First-principles data

Si dangling bond with N_3 back-bonding and an added S, near the Si3N4/GaN interface on the polar faces, N-face (000-1) GaN/a-Si3N4 interface 2, 1.0 Å into the Si3N4 by HSE06 (remark: one site in one model; a metastable level; a lower structure may be missing; the passivant also bonds to other atoms; its rebonding leaves an atom further out short of a bond; involves a charge at which the stack's own anions bond to each other; this method missed its lab check) => E(+1/0) − E_V, with E_V of GaN 2.51 eV
N vacancy decorated with 2 H atoms in the interfacial region of Al2O3 on GaN(0001), d = 6.2 Å into GaN, interface 2: N-polar GaN(000-1)/Al2O3 by HSE06 (remark: one site in one model; this method missed its lab check) => E(+1/-1) − E_V, with E_V of GaN 3.20 eV